First-principles data

A Zn atom (bonded to 4 O at 1.96 to 2.02 Å) in reduced-density amorphous InGaZnO₄ (ρ = 5.24 g cm⁻³) (sample 4, generated by quenching, no defect introduced) was studied in r2SCAN with semicore states (remark: such values missed their lab check; a learned potential made the glass; the sign means little, as η is near 1), where its zinc-67 quadrupolar coupling C_Q equals 15.1 MHz.